Calculated properties

At the MN15-L level, AlGa3N2As2 in P3m1, no. 156 shows a density of states within about 0.2 eV of the Fermi level of 0.095 states/eV per atom.

According to DFT-PBEsol, δ-Ni2Al3 (shear strain of +2.25% between the [0001] and [11-20] directions) (remark: without LO-TO splitting) has a top optical phonon of 385 cm-1.

At the PET-OMAD-S (machine-learned potential) level, Y6Al2N in Fm-3m shows a shear modulus (Hill average) of 41.65 GPa, a Young's modulus (Hill average) of 102.4 GPa, an elastic constant C11 of 106.2 GPa, an elastic constant C12 of 41.69 GPa, an elastic constant C44 of 49.44 GPa and a Poisson's ratio (Hill average) of 0.230.

According to DFT-HSE06, GaMgLiO3 in Imm2, no. 44 has a highest zone-centre vibration of the computed cell of 619.9 cm⁻¹.

At the r2SCAN+SOC level, MnFr2Cl6 in Fm-3m, no. 225 shows a largest spin moment on one atom of 3.076 μB and a largest orbital moment on one atom, in size of 0.001 μB.

According to HSEsol, MoKCs2Br3F3 in Fmm2, no. 42 has a volume of 27.8 Å³/atom.

According to TASK, TiMoCu in P4/nmm (+1.5% biaxial strain in the (100) plane) has a density of states within about 0.2 eV of the Fermi level of 0.458 states/eV per atom.

At the LAK level, Cr2La2O3Se2 in I4/mmm, no. 139 (remark: not the ground state) shows a density of states within about 0.2 eV of the Fermi level of 0.203 states/eV per atom, a spin polarisation near the Fermi level of 100 % and a largest spin moment on one atom of 3.685 μB.

At the SevenNet-0+D3(BJ) (machine-learned potential) level, Hf3ZrO8 in P2/m shows a volume of 12.7 Å³/atom.

According to DFT-PBEsol, Au8WTa in Cmmm, no. 65 has a density of states within about 0.2 eV of the Fermi level of 0.442 states/eV per atom.

At the PET-OMAD-S (machine-learned potential) level, CGe3Si8 in P3m1 shows an energy of formation of 0.17 eV/atom.

At the SCAN+rVV10 level, Hf2O in Pnnm, no. 58 shows a volume of 14.8 Å³/atom.

At the HISS level, Cr7V in Pm-3, no. 200 shows a density of states within about 0.4 eV of the Fermi level of 0.512 states/eV per atom, a highest zone-centre vibration of the computed cell of 379.5 cm⁻¹ and an energy of mixing from Cr and V in the Pm-3n structure of -4.835 meV/atom.

According to DFT-PBEsol, AuPbCl3 in Pm (remark: without LO-TO splitting) has a top optical phonon of 338 cm-1.

According to PET-OMAD-S (machine-learned potential), In5NAs4 in R3m, no. 160 (remark: without LO-TO splitting) has a top optical phonon of 495 cm-1.

According to r2SCAN+rVV10, Al2NiCo2 in R3m, no. 160 has a net moment of 0.54 μB/atom.